DFT results

hydroxylated α-Al2O3(0001) (15.3 bridging OH/nm²), Al atom (bonded to H and 2 C, and to O of the surface) of intact adsorbed AlHMe2, coverage 0.73 × 10¹⁴ cm⁻² / r²SCAN+rVV10 / Al–H bond length: 1.63 Å / shortest Al–C bond: 1.98 Å / maximum Al–C bond length: 1.99 Å / adsorbate–substrate bond distance d(Al–O): 1.90 Å / height h above the top non-H atom of the adsorbate-free slab: 2.0 Å